With HSE06, we obtain for H8 Pd5 Sr1 [P1] a calculated band gap E_g of 0.00 eV.

Calculations on Ba2 Cs1 I8 Y1 [P2/m] with r2SCAN+rVV10 yield a calculated band gap E_g of 3.26 eV.

With HSE06, we obtain for Ca2ZnSbAs [P21/m] a calculated band gap E_g of 0.89 eV.

With HSE06, we obtain for Ag1 Fr1 H2 [Fd-3m] a calculated band gap E_g of 3.37 eV.